DFT results

ZnBe3Te4 (space group P-43m) by the study of doping limits (r2SCAN, against HSE06's band edges) → n-type doping limit (E_CBM − E_F) 0.81 eV, Fermi-level limit for hole doping, measured upward from the top of the valence band -0.77 eV, larger of the doping-limit offsets E_C − E_lim(n) and E_lim(p) − E_V 0.81 eV
Ag2BeSiO4 (space group Pca21) by the study of doping limits (r2SCAN, against HSE06's band edges) → n-type doping limit (E_CBM − E_F) 0.68 eV
CdZn3Se4 (space group Pmn21) by the study of doping limits (r2SCAN+rVV10, against HSE06's band edges) → n-type doping limit (E_CBM − E_F) -0.176 eV, Fermi-level limit for hole doping, measured upward from the top of the valence band -0.48 eV
Zn4Te3Se (space group Pmm2) by the study of doping limits (r2SCAN+rVV10, against HSE06's band edges) → n-type doping limit (E_CBM − E_F) 0.27 eV, Fermi-level limit for hole doping, measured upward from the top of the valence band -0.59 eV, lower of the two doping limits, each measured into the gap from its band edge -0.59 eV
Lu2Te3 (space group Fddd) by the study of doping limits (r2SCAN, against HSE06's band edges) → n-type doping limit (E_CBM − E_F) -0.96 eV, Fermi-level limit for hole doping, measured upward from the top of the valence band -0.08 eV
Zn2PN3 (space group Cmc21) by the study of doping limits (r2SCAN+rVV10, against HSE06's band edges) → n-type doping limit (E_CBM − E_F) 0.73 eV, Fermi-level limit for hole doping, measured upward from the top of the valence band 0.49 eV, lower of the two doping limits, each measured into the gap from its band edge 0.49 eV
SrBiO3 (space group P21/c) by the study of doping limits (r2SCAN, against HSE06's band edges) → n-type doping limit (E_CBM − E_F) 0.55 eV, Fermi-level limit for hole doping, measured upward from the top of the valence band 0.21 eV
Ca3H5Cl (space group Cmcm) by the study of doping limits (r2SCAN, against HSE06's band edges) → n-type doping limit (E_CBM − E_F) -0.06 eV, Fermi-level limit for hole doping, measured upward from the top of the valence band 1.81 eV